Calculated properties

r²SCAN gives GaScZnO4 (Imma) an electron effective mass along [010] of 0.30 m₀, an effective electron mass in the c direction of 0.33 m₀ and an effective electron mass in the a direction of 0.34 m₀. r²SCAN predicts that rhombohedral holmium oxyfluoride has an in-plane electron effective mass m*ab of 0.90 m₀. r²SCAN gives TlPd(SO4)2 (P-1) an effective electron mass at 14° to the [110] direction of 11 m₀, an effective electron mass at 29° to the [1−1−1] direction of 25 m₀ and an effective electron mass at 20° to the [01−1] direction of 42 m₀. r2SCAN+rVV10 predicts that InSbSe (Cm) has an electron mass in a direction 20° away from the perpendicular to the b–c plane of 0.23 m₀, an electron effective mass along [010] of 0.27 m₀ and an effective electron mass at 20° to the c direction of 0.35 m₀. r2SCAN+U+rVV10 gives FeAgKCl5 (C2/c) an electron effective mass along [010] of 19 m₀ and an effective electron mass at 9° to the ab-plane normal of 22 m₀. r2SCAN+rVV10 predicts that C2H4N12 (P21/c) has an electron effective mass along [010] of 9.1 m₀ and an effective electron mass at 21° to the ab-plane normal of 13 m₀. r2SCAN+rVV10 predicts that IrLiK2Cl6 (P-3m1) has an in-plane electron effective mass m*ab of 0.90 m₀ and an effective electron mass in the c direction of 8.7 m₀. r2SCAN+U gives triclinic bismuth nickelate an electron effective mass along a direction 21° from [100] of 1.2 m₀, an effective electron mass at 9° to the ab-plane normal of 1.6 m₀ and a me* at 22° from the (010) plane normal of 2.8 m₀. r2SCAN+rVV10 gives C12H11NO3 (P-1) an effective electron mass at 7° to the [1−1−1] direction of 4.0 m₀, an effective electron mass at 6° to the [110] direction of 7.3 m₀ and an effective electron mass at 10° to the [1−11] direction of 12 m₀. r2SCAN+rVV10 predicts that UTl2GeS4 (P2/m) has an electron effective mass along [010] of 1.6 m₀, an effective electron mass at 9° to the ab-plane normal of 2.0 m₀ and an electron effective mass along a direction 9° from [100] of 8.5 m₀. r2SCAN+rVV10 predicts that CeLaTl2Se4 (P2/m) has an electron effective mass along [010] of 5.8 m₀, an electron effective mass along a direction 17° from [100] of 8.3 m₀ and an effective electron mass at 17° to the ab-plane normal of 14 m₀. r2SCAN+rVV10 predicts that BiTbRb2Se4 (P2/m) has an electron effective mass along [010] of 0.19 m₀, an electron mass in a direction 6° away from the perpendicular to the b–c plane of 0.46 m₀ and an effective electron mass at 6° to the c direction of 1.4 m₀.